Calculated properties

crystal	case	functional	remark	result
monoclinic HfO2(-111) fluorinated to 18.3 F atoms/nm²	N atom (bonded to H, N and C) of intact adsorbed benzotriazole, at a coverage of 0.76/nm²	r²SCAN ΔSCF on r²SCAN+rVV10 geometries	not checked against measurements; the surface is metastable, as it has a lower form; a bond of the surface opens	core-level N 1s binding-energy shift (relative to N bonded to H, C and N in gaseous benzotriazole) 1.56 eV; initial-state part of the N 1s shift (relative to N bonded to H, C and N in gaseous benzotriazole) 2.76 eV; final-state (screening) part of the N 1s shift (relative to N bonded to H, C and N in gaseous benzotriazole) -1.20 eV
bare NiSi (010) substrate (Pnma axes, b < a, c)	N atom (bonded to 2 C and Si, and to Si of the surface) of intact adsorbed SiH3(NMe2), at a coverage of 0.89/nm²	r²SCAN ΔSCF on r²SCAN+rVV10 geometries	not checked against measurements; the thin slab distorts; the surface is metastable, as it has a lower form	core-level N 1s binding-energy shift (relative to N bonded to 2 C and Si in gaseous SiH3(NMe2), after adding the adsorbate-free surface's work function) 0.47 eV; initial-state part of the N 1s shift (relative to N bonded to 2 C and Si in gaseous SiH3(NMe2), after adding the adsorbate-free surface's work function) 3.19 eV; final-state (screening) part of the N 1s shift (relative to N bonded to 2 C and Si in gaseous SiH3(NMe2), after adding the adsorbate-free surface's work function) -2.72 eV
dimerized (100) face of Si0.5Ge0.5, each dimer carrying OH on its silicon atom and H on its germanium atom, with the OH groups zigzagging from side to side along the row	N atom (bonded to 2 C and Hf; one of 3 alike) of intact adsorbed Hf(NMe2)4, at a coverage of 0.82/nm²	PBEsol ΔSCF on r²SCAN+rVV10 geometries	not checked against measurements; one random arrangement of the alloy; at best metastable, as a reacted form is lower	N 1s BE shift from N attached to 2 C and one Hf in TDMAHf vapor -0.62 eV
clean, distorted cubic TaN(100) surface	N atom (bonded to 2 C and Ta; one of 3 alike) of intact adsorbed Ta(NMe2)5, at a coverage of 0.65/nm²	RPBE ΔSCF on r²SCAN+rVV10 geometries	not checked against measurements; the thin slab distorts; the surface is metastable, as it has a lower form; partly dissociated, with a bond stretched by over 18%; the slab is probably too thin, so it may be 0.4 eV off; the hole is probably overscreened in this small cell; a charge-transfer final state, so the main line may lie higher	core-level N 1s binding-energy shift (relative to N bonded to 2 C and Ta in gaseous Ta(NMe2)5, a mean over 5 such atoms, after adding the adsorbate-free surface's work function) -1.01 eV